Computed values

Q: What does r2SCAN give for NaBa3RuS6 (space group R-3c, rhombohedral)?
A: The mean atomic volume is 25.9 Å³/atom.

Task: estimate the r2SCAN result for ScHf2NbMo2C6 (space group R-3m, rhombohedral).
Answer: mean atomic volume 11.4 Å³/atom

Task: estimate the r2SCAN+U result for Ni3GeO5 (space group C2/m, monoclinic).
Answer: calculated band gap 1.49 eV

Q: What does r2SCAN+rVV10 give for the HfZr2TiO8(100) surface (space group P21, monoclinic)?
A: The surface energy γ is 1.52 J/m^2.

Q: What does PBE0 give for AcZrNbO6 (space group C2/m, monoclinic)?
A: The total magnetic moment per atom is 0.00 Bohr magnetons per atom.

Q: What does an optimally tuned hybrid (PBE-based, with a spin-orbit correction) give for Sb(BO3)(TeO3) (space group P31c)?
A: The calculated direct–fundamental bandgap difference (optimally tuned hybrid functional) is 0.05 eV.

Task: estimate the Meep, on r2SCAN+U with the gap of HSE06 result for β-copper(II) orthovanadate.
Answer: wire-grid PER at 193 nm 37.4 dB and WGP transmission T (λ = 193 nm) 25 %

Q: What does r2SCAN+U give for GeV2O4 (space group Fd-3m, cubic)?
A: The total magnetic moment per atom is 0.00 Bohr magnetons per atom.

Task: estimate the r2SCAN result for CaSc2O4 (calcium scandate) (space group Imma, orthorhombic).
Answer: E_form -3.55 eV atom⁻¹

Task: estimate the rev-vdW-DF2 result for Hf3Te2 (space group I4/mmm, tetragonal).
Answer: mass density 10.71 g/cm³, energy relative to competing phases -14 meV atom⁻¹ and DOS at the Fermi level 0.48 per eV per atom

Q: What does r2SCAN give for NbAl6 (space group R-3, rhombohedral)?
A: The total magnetic moment per atom is 0.00 Bohr magnetons per atom.

Task: estimate the r2SCAN+rVV10 result for Ca3Sc2S5 (space group C2/m).
Answer: E_form -2.31 eV atom⁻¹